| Crystal | Space group | Functional | Bulk modulus B [GPa] | experimental value |
|---|---|---|---|---|
| BaTl$_{2}$Se$_{2}$O$_{8}$ | R$\bar{3}$m | HSE06 | 23 | - |
| Pd2MnGa | Fm-3m | MACE-MPA-0 (machine-learned potential) | 152 | - |
| BaNbSbO6 | P312 | PET-OMAD-S (machine-learned potential) | 87 | - |
| FrKNaBi | P$\bar{3}$m1 | PET-MAD-S 1.6 (machine-learned potential) | 11 | - |
| Mg$_{5}$PdIn | P4/mmm | MACE-MPA-0 (machine-learned potential) | 43 | - |
| LiZr4TiGe4 | P4/m | r2SCAN | 120 | - |
| Sr4CuAuBi2 | P4/mmm | optB88-vdW | 37 | - |
| Ti$_{4}$InPbN$_{2}$ | P$\bar{6}$m2 | PET-MAD-S 1.6 (machine-learned potential) | 113 | - |
| TaIrCuAl5 | P3m1 | PET-OMat-S (machine-learned potential) | 130 | - |
| Hf$_{4}$MoSi$_{3}$C$_{8}$ | P3m1 | PET-OMat-S (machine-learned potential) | 163 | - |
| TiGeO$_{4}$ | Cmmm | rigid-ion Morse (force field) | 253 | - |
| MgMn$_{2}$NbO$_{6}$ | P1 | CHGNet 0.3.0 (machine-learned potential) | 116 | - |
| Pu$_{2}$O$_{3}$ (plutonium(III) oxide) | P$\bar{3}$m1 | PET-OMat-S (machine-learned potential) | 129 | - |
| BaCaPH | P6$_{3}$mc | MACE-MPA-0 (machine-learned potential) | 38 | - |
| Ni5Pd | P4/mmm | PBEsol | 222 | - |
| MgFeRh$_{4}$Al$_{2}$ | P4/mmm | r2SCAN | 193 | - |
| WTiIr2O8 | Cmm2 | PET-OMat-S (machine-learned potential) | 232 | - |
| La3Cu2Ge4 | C2/m | MACE-MPA-0 (machine-learned potential) | 68 | - |
| orthorhombic calcium zirconium oxide | Pnma | MACE-MPA-0 (machine-learned potential) | 147 | bulk modulus = 154 GPa (GdFeO3-type perovskite, isothermal, from high-pressure compression) |
| Sn$_{2}$Pb$_{3}$STe$_{4}$ | C2/m | SevenNet-l3i5 (machine-learned potential) | 39 | - |
| C$_{7}$H$_{4}$I$_{2}$Se | P2$_{1}$/m | rVV10 | 15 | - |
| Hf$_{4}$BO$_{3}$ | Pm$\bar{3}$m | r2SCAN | 216 | - |
| YSc$_{4}$N$_{5}$ | I4/m | r2SCAN | 199 | - |
| Cd5Se4Te | R3m | Stillinger-Weber (force field) | 50 | - |